According to HSE06, a Sb substitutional on Ru in RuAl2 (I4/mmm, tetragonal) (1 out of 9) (remark: doubtful: it includes the strain energy of another functional's geometry) has a substitution energy of 6.7 eV.

According to PET-OMat-S (machine-learned potential), Ti3VRu2Si4 (Amm2, orthorhombic) has a bulk modulus of 173 GPa.

According to rigid-ion Morse (force field), the (101) Zr2TiO6 surface (P42/mnm, tetragonal) (8.5 Å thick) has a surface energy of 2.6 J/m².

At the PET-MAD-S 1.6 (machine-learned potential) level, MgAu7Al2 (I4/mmm, tetragonal) shows a bulk modulus of 103 GPa.